Formula; Case; Functional; Softest optical mode frequency at q = 0 (negative if unstable) [cm-1]
wurtzite CdSe; -; PBE+D3(BJ); 26.03
NbSe2; sheet, +3.6% biaxial strain in its plane; GFN1-xTB (tight binding); 102.1